Calculated properties

formula & space group & method & remark & mixing energy relative to KCl and KF in the Fm$\bar{3}$m structure [meV per atom] \\
\hline
K$_{2}$ClF & No. 123 & DFT-PBE & doubtful: the cell and its end members may not have kept one structure & 94.48 \\